Task: estimate the HSE06 hybrid DFT result for W-substitutional Lu in freestanding ML 2H-WS2 (remark: may be a broken-symmetry spin state; such sites, shapes and spins missed their lab check).
Answer: net spin magnetic moment (q = -1) 0.0 μ_B

Q: What does HSE06 hybrid DFT give for P replacing one Si atom near the interface of the SiO2/Si(001) stack after H addition (at a depth of 2.7 Å in the Si from interface 1) (remark: one site in one model; its depth differs with its charge)?
A: The total spin magnetic moment (q = +1) is 1 μ_B and the Hirshfeld spin population of the most spin-polarized atom, Si, charge state +1 is 0.43 μ_B.

Task: estimate the HSE06 hybrid DFT result for an O vacancy near an interface of the HfO2/SiO2/Si(001) stack (a-HfO2 region, 0.9 Å from interface 3 (second interface of SiO2 with HfO2), 2-fold Hf, 1-fold Si coordinated) (remark: one site in one model; its rebonding leaves an atom further out short of a bond).
Answer: total spin magnetic moment (q = +2) 0.00 μ_B and smallest Hf-Hf interatomic distance across the vacant site (charge state +2) 3.72 Å

Task: estimate the HSE06 hybrid DFT result for interstitially incorporated C close to where the SiO2 film meets the 4H-SiC(11-20) substrate (0.7 Å past interface 2 into the amorphous SiO2, for q = +2 bound to 1 C + 1 O, for q = -2 bound to 1 O + 2 Si) (remark: one site in one model).
Answer: total spin magnetic moment (q = +1) 1 μ_B, d(C–O), shortest bond of the C atom, q = +1 1.181 Å, intrinsic atomic orbital (IAO) partial charge of C in charge state +1 0.24 e and Hirshfeld spin population of the most spin-polarized atom, O, charge state +1 0.35 μ_B

Q: What does HSE06 hybrid DFT give for Sc on Hf's site near the interface of monoclinic HfO2(001) on amorphous SiO2 (1.1 Å into the monoclinic HfO2 from interface 2, at a site bonded to 7 O) (remark: one site in one model)?
A: The total spin magnetic moment (q = -1) is 0.00 μ_B, the d(Sc–O), shortest bond of the Sc atom, q = -1 is 1.919 Å and the intrinsic atomic orbital (IAO) partial charge of Sc in charge state -1 is 1.40 e.

Q: What does HSE06 hybrid DFT give for (V_O + H) near the interface of GaN(0001) with overlying Al2O3 (2.7 Å into amorphous Al2O3 from interface 1 (Ga face, (0001), of GaN)) (remark: one site in one model; the passivant doesn't stay bonded at the defect; its depth differs with its charge)?
A: The total spin magnetic moment (q = +3) is 0.00 μ_B, the d(H–O), shortest bond of the H atom, q = +3 is 0.963 Å and the intrinsic atomic orbital (IAO) partial charge of H in charge state +3 is 0.40 e.

Q: What does HSE06 hybrid DFT give for a Si dangling bond (backed by two Si and one Ge) with added H near the interface of nitrided SiO2 on Si0.75Ge0.25(110) strained to Si (1.0 Å into the Si0.75Ge0.25 from interface 2) (remark: one site in one model)?
A: The total spin magnetic moment (q = 0) is 0.00 μ_B.

Task: estimate the HSE06 hybrid DFT result for interstitial O near the SiO2/Si0.5Ge0.5(001) interface, with the Si0.5Ge0.5 strained to Si (0.8 Å inside the Si0.5Ge0.5 from interface no. 2, bonded to 2 Si for the 0 charge state, to 2 Si for the -2 charge state) (remark: one site in one model; its rebonding leaves an atom further out short of a bond; its depth differs with its charge).
Answer: total spin magnetic moment (q = -2) 0.00 μ_B, d(O–Si), shortest bond of the O atom, q = -2 1.676 Å and intrinsic atomic orbital (IAO) partial charge of O in charge state -2 -0.95 e

Task: estimate the HSE06 hybrid DFT result for a near-interface H interstitial at Al2O3 on Al0.25Ga0.75N(0001) (4.6 Å into amorphous Al2O3 from interface 2, N face (000-1) of Al0.25Ga0.75N against Al2O3, bonded to 1 O at charge +1 and to 2 Al at charge -1) (remark: one site in one model; its depth differs with its charge).
Answer: total spin magnetic moment (q = +1) 0.00 μ_B, d(H–O), shortest bond of the H atom, q = +1 0.984 Å and intrinsic atomic orbital (IAO) partial charge of H in charge state +1 0.40 e

Q: What does HSE06 hybrid DFT give for interstitial oxygen near the interfaces of SiO2 with the two polar faces of GaN (0.2 Å into the GaN from interface 1, the Ga face, (0001), of GaN against SiO2, bonded to 2 Ga + 1 N at charge +2, bonded to 3 Ga at charge -2) (remark: one site in one model)?
A: The total spin magnetic moment (q = +1) is 1 μ_B, the d(O–N), shortest bond of the O atom, q = +1 is 1.353 Å, the intrinsic atomic orbital (IAO) partial charge of O in charge state +1 is -0.38 e and the Hirshfeld spin population of the most spin-polarized atom, N, charge state +1 is 0.65 μ_B.

Q: What does RPBE-D3(0) on r2SCAN+rVV10 geometries give for one Br atom on free-standing graphene with a divacancy whose 4 rim atoms are replaced by O (at the transition state for passing through) (remark: bonds of the sheet break open)?
A: The total magnetic moment μ_tot (spin contribution) is 0.00 μ_B.

Q: What does HSE06 hybrid DFT give for N on O's site with added H near the interface of amorphous Al2O3 on β-Ga2O3(-201) (β-Ga2O3, 1.1 Å from interface 1) (remark: one site in one model; the passivant doesn't stay bonded at the defect)?
A: The total spin magnetic moment (q = +2) is 0.00 μ_B.

Task: estimate the HSE06 hybrid DFT result for substitutional N on an O site near the amorphous Al2O3/amorphous InGaZnO4 interface (distance to interface 2 = 0.4 Å, in a-Al2O3, nearest neighbors 2 × Al, 2 × In) (remark: one site in one model).
Answer: total spin magnetic moment (q = -1) 0.00 μ_B, d(N–Al), shortest bond of the N atom, q = -1 1.808 Å and intrinsic atomic orbital (IAO) partial charge of N in charge state -1 -1.06 e

Q: What does HSE06 hybrid DFT give for near-interfacial O_i defect in an a-Al2O3/a-In3GaZn2O8 stack (in amorphous Al2O3, 5.6 Å away from interface 1, relaxed coordination 1 × Al + 1 × O in charge state 0 and 3 × Al in charge state -2) (remark: one site in one model; the defect moves or rebonds away from this site; its depth differs with its charge)?
A: The total spin magnetic moment (q = -1) is 1 μ_B, the d(O–Al), shortest bond of the O atom, q = -1 is 1.768 Å, the intrinsic atomic orbital (IAO) partial charge of O in charge state -1 is -0.89 e and the Hirshfeld spin population of the most spin-polarized atom, O, charge state -1 is 0.68 μ_B.

Task: estimate the HSE06 hybrid DFT result for an N dangling bond (backed by two Si) with added H near the interface of Si3N4 on the polar faces of Al0.25Ga0.75N (4.6 Å into the amorphous Si3N4 from interface 2, the N face, (000-1), of Al0.25Ga0.75N against Si3N4) (remark: one site in one model).
Answer: total spin magnetic moment (q = 0) 0.00 μ_B

Task: estimate the HSE06 hybrid DFT result for Pt replacing one Si atom near the interface of the Si3N4/Si(001) stack after H addition (at a depth of 3.9 Å in the Si from interface 1) (remark: one site in one model).
Answer: total spin magnetic moment (q = -2) 1 μ_B and Hirshfeld spin population of the most spin-polarized atom, Pt, charge state -2 0.23 μ_B